With optB88-vdW//r2SCAN+rVV10, we obtain for the reaction [C5HF6O2]* + HfCp(NMe2)3 → NMe2* + [C5HF6O2]Hf(C5H5)(NMe2)2* (HfCp(NMe2)3 = (cyclopentadienyl)tris(dimethylamido)hafnium) at a full inhibitor layer of hexafluoroacetylacetone (enol) (bound by Hhfac → C5HO2F6* + ½ H2; 2.5 per nm²) on clean Ru(0001) (1.57 nm² cell) (remark: not checked against measurements; from a constrained structure, not a true saddle) a ΔE‡ relative to the separated reactants of 2.92 eV and an energy barrier with respect to the adsorbed state of 3.97 eV.
With r2SCAN+rVV10, we obtain for the reaction WCl5 → WCl4* + Cl* at a full inhibitor layer of aniline (bound by aniline → C6H6N* + ½ H2; 2.0 per nm²) on clean W(110) (1.48 nm² cell) (remark: not checked against measurements; from a constrained structure, not a true saddle; the inhibitors move aside, over an unknown barrier) a ΔE‡ relative to the separated reactants of -3.96 eV and an energy barrier with respect to the adsorbed state of 0.67 eV.